{"compound": "cubic Y6Mg23Sb", "space_group": "Fm-3m", "method": "r2SCAN", "bulk modulus [GPa]": 45}
{"compound": "orthorhombic TbCoC2", "space_group": "Amm2", "method": "r2SCAN", "bulk modulus [GPa]": 182}
{"compound": "tetragonal WNi2Ir", "space_group": "I-4m2", "method": "r2SCAN", "bulk modulus [GPa]": 307}
{"compound": "C6H20Br2N2O2", "space_group": "P-1", "method": "r²SCAN+rVV10", "bulk modulus [GPa]": 17}
{"compound": "tetragonal BaLaCrO4", "space_group": "I4mm", "method": "r²SCAN+U", "bulk modulus [GPa]": 144}
{"compound": "TaMoIrPt", "space_group": "Pmmm", "method": "r2SCAN", "bulk modulus [GPa]": 300}
{"compound": "Ru2ZrIn", "space_group": "Fm-3m", "method": "r2SCAN", "bulk modulus [GPa]": 190}
{"compound": "CsHSO4", "space_group": "P21/c", "method": "r2SCAN", "bulk modulus [GPa]": 18}